formula, symmetry, system, theory, remark, result
Bi₃Ba₇O₂, "I4/mmm, tetragonal", -, hybrid DFT (HSE06), -, DOS near EF (about ±0.4 eV) 0.408 states/eV per atom
ZrBaAs₂O₈, "C2/m, monoclinic", "Y on the Ba site, 1 in every 4 substituted", DFT-PBEsol, -, energy of substitution 1.40 eV
Ti₂CSi, "P6₃/mmc, hexagonal", "Ga on the Si site, 25% Ga-doped", DFT-PBEsol, -, DOS near EF (about ±0.4 eV) 0.373 states/eV per atom
AlZnBaSi₂(100), "I-4m2, tetragonal", film thickness 6.7 Å, hybrid DFT (HSE06), doubtful: it includes the strain energy of another functional's geometry, surface energy σ 0.71 J m⁻²